First-principles data

Cu3O (space group P-31m); SCAN; energy of formation: -0.3 eV per atom
CdTmCsTe3 (space group Cmcm); r²SCAN+rVV10; energy of formation: -1.3 eV per atom
In2Ir2Lu3Dy5 (space group F-43m); DFT-r2SCAN; energy of formation: -0.7 eV per atom
Zn6IrRu (space group Fm-3m); DFT-r2SCAN; energy of formation: -0.2 eV per atom
Ga2MgO4 (space group P2/c); DFT-HSE06; energy of formation: -2.2 eV per atom
SrBe2As2 (space group I4/mmm); DFT-r2SCAN; energy of formation: -0.7 eV per atom
W2Cs2O7 (space group P21/c); r²SCAN+U+rVV10; energy of formation: -2.3 eV per atom
Ti4Cr2In2N5 (space group P-3m1); DFT-r2SCAN; energy of formation: -1.3 eV per atom
PbCa3S4 (space group P21/m); DFT-r2SCAN; energy of formation: -2.0 eV per atom
CaMg15Ge16AsN31 (space group P1); DFT-r2SCAN; energy of formation: -0.7 eV per atom
Al12Ga2ZnMoSb16 (space group I-42m); r²SCAN+rVV10; energy of formation: -0.1 eV per atom
CdSe2 (space group Pbca); r²SCAN+rVV10; energy of formation: -0.4 eV per atom
KTi6Nb3Pb3Sn2 (space group C2/m); r²SCAN+rVV10; energy of formation: -0.3 eV per atom
AgTa3S6 (space group P321); r²SCAN+rVV10; energy of formation: -1.1 eV per atom
MoHgTl6P8O16F16 (space group C2/m); r²SCAN+rVV10; energy of formation: -2.2 eV per atom
GaBe2Hg2CuTe6 (space group P21); r²SCAN+rVV10; energy of formation: -0.3 eV per atom